DFT results

* perovskite cell of 4 SrTiO3 units with co-substitution of 1 Ti by In and 1 O by F, lowest arrangement found, stress-free, space group P1, pseudocubic axes a ≤ b ≤ c, single domain at 0 K and fixed strain: r2SCAN+rVV10 with its own Born charges and ε∞ (remark: this method missed its lab check; a very soft mode makes the permittivity uncertain along one axis; the cell is polar, so this may be a frozen ferroelectric's response; omits the quantum motion that keeps real SrTiO3 non-polar) static κ along the a axis 104, static permittivity in the b direction 50.4, εc(0) 42.6
* Mg3Pd (P63/mmc), r2SCAN structure: HSE06 + Boltzmann transport with a constant mean free path (remark: the same calculation in r2SCAN missed its lab check; a component's sign depends on the scattering that is assumed) ordinary low-field Hall coefficient RH for B ∥ a at 295 K (negative for electrons) -0.226 ×10⁻¹⁰ m³/C, initial slope dρ_H/dB of the ordinary Hall resistivity at 295 K for B ∥ c (negative if electron-like) 0.595 ×10⁻¹⁰ m³/C, low-field ordinary Hall constant at 295 K, averaged over field directions (positive if hole-like) 0.047 ×10⁻¹⁰ m³/C